transition-state theory on optB88-vdW//r2SCAN+rVV10 (no better than guessing on published processes) predicts that the initial uptake of (benzene)(1,3-cyclohexadiene)ruthenium after the inhibitor aniline (100 Pa; a full layer wherever it stays) on bare TiN(100) versus amorphous Si3N4 with 4.3 NH2 and 4.3 NH per nm² (precursor at 10 Pa) (remark: r2SCAN+rVV10 missed its lab check on sticking probabilities; first steps on ideal surfaces, not a film's selectivity; one patch of a glass that a learned potential made; the limits are for a further step that takes 1 s or no time; the slab has a lower form; this approach missed its lab check on selectivity; uptake on Si3N4 may be too low; uptake on TiN(100) may be too low) has a lower end of the estimated range of log10 of the TiN(100) versus Si3N4 uptake-rate ratio at 150 °C of -51.3, a lower end of the estimated range of log10 of the TiN(100) versus Si3N4 uptake-rate ratio at 250 °C of -41.5, a lower end of the estimated range of log10 of the TiN(100) versus Si3N4 uptake-rate ratio at 350 °C of -34.9, an upper end of the estimated range of log10 of the TiN(100)-to-Si3N4 uptake rate ratio at 150 °C of -45.9, an upper end of the estimated range of log10 of the TiN(100)-to-Si3N4 uptake rate ratio at 250 °C of -34.4 and an upper end of the estimated range of log10 of the TiN(100)-to-Si3N4 uptake rate ratio at 350 °C of -27.5.